Computed values

When interstitial H in amorphous In-Ga-Mg oxide (In:Ga:Mg = 1:1:1) is calculated with HSE06 hybrid DFT (remark: a learned potential made the glass; not checked against measurements; the RPA puts such levels lower in energy), the standard deviation over sites of the transition level (+1/-1, counting only the hydride at -1) is 0.16 eV.
When an O vacancy holding one H in amorphous Sn-Zn oxide (Sn:Zn = 1:2) is calculated with HISS (remark: a learned potential made the glass; not checked against measurements; some of its traps are shallow in r2SCAN, and may ionise in a larger cell), the standard deviation over sites of the transition level (+1/-1) is 0.40 eV and the standard deviation over sites of the transition level (+1/-1, after any downhill hop at each charge) is 0.37 eV.
We ran HISS on hydrogen interstitial defect in a-Sn-Zn-O, Sn/Zn = 2/1 (remark: a learned potential made the glass; not checked against measurements; some of its traps are shallow in r2SCAN, and may ionise in a larger cell) and found that its standard deviation over sites of the transition level (+1/-1) is 0.39 eV and its standard deviation over sites of the transition level (+1/-1, after any downhill hop at each charge) is 0.35 eV.
We ran HSE06 (relaxed in HSE06) on V_O in amorphous In-Sn-Zn-O (In:Sn:Zn = 3:1:2 at. ratio) (remark: a learned potential made the glass; not checked against measurements; the RPA puts such levels lower in energy; some of its traps are shallow in r2SCAN, and may ionise in a larger cell; leaves out sites that trap nothing; at some sites another trap is over 1 eV lower) and found that its standard deviation over sites of the transition level (+2/0) is 0.25 eV and its standard deviation over sites of the transition level (+2/0, after any downhill hop at each charge) is 0.28 eV.
We ran r2SCAN meta-GGA on hydrogen interstitial defect in a-In-Ti-O, In/Ti = 5/1 (remark: a learned potential made the glass; not checked against measurements; the RPA puts such levels lower in energy; single trapped electrons weren't searched, and may be lower in hybrids) and found that its standard deviation over sites of the transition level (+1/-1, counting only the hydride at -1) is 0.16 eV.
We ran HSE06 (relaxed in HSE06) on hydrogen interstitial defect in a-Sn-Zn-O, Sn/Zn = 1/1 (remark: a learned potential made the glass; not checked against measurements; the RPA puts such levels lower in energy; some of its traps are shallow in r2SCAN, and may ionise in a larger cell) and found that its standard deviation over sites of the transition level (+1/-1) is 0.26 eV and its standard deviation over sites of the transition level (+1/-1, after any downhill hop at each charge) is 0.25 eV.
We ran r2SCAN meta-GGA on an O vacancy holding one H in amorphous In-Sb oxide (In:Sb = 5:1) (remark: a learned potential made the glass; not checked against measurements; the RPA puts such levels lower in energy; some of its traps are shallow in r2SCAN, and may ionise in a larger cell) and found that its standard deviation over sites of the transition level (+1/-1) is 0.09 eV and its standard deviation over sites of the transition level (+1/-1, after any downhill hop at each charge) is 0.20 eV.
When an O vacancy in amorphous In2O3 (in cells of 150 atoms) is calculated with DD-PBE0 (remark: a learned potential made the glass; not checked against measurements; only 11 of 24 sites gave a value; leaves out sites that trap nothing; some of its traps are shallow in r2SCAN, and may ionise in a larger cell), the standard deviation over sites of the transition level (+2/0, with both charges kept at one site) is 0.31 eV.